Calculated properties

monoclinic MgSn5O6 (Cm) was studied in HSE06+D3(BJ), where its theoretical E_gap equals 1.83 eV.
Within LDA, hexagonal VMoTe4 (P-6m2) is found to have a D(E) averaged from about 0.2 eV below to about 0.2 eV above E_F of 0.535 states/eV per atom, a spin polarisation in the vicinity of the Fermi level of -6.94 % and a max. atomic spin moment m_s of 0.423 μB.
monoclinic ordered Ge0.75Si0.25O2 (P2) (uniaxial strain ∥ [100]: +4.5%) was studied in rigid-ion Morse (force field), where its E_strained − E_unstrained equals 21.02 meV atom⁻¹ and its σ_uniaxial (tensile > 0) equals 16.30 GPa.
Cd2SSe (Cc) was studied in SevenNet-0 (machine-learned potential), where its atomic volume equals 28.1 Å³ per atom.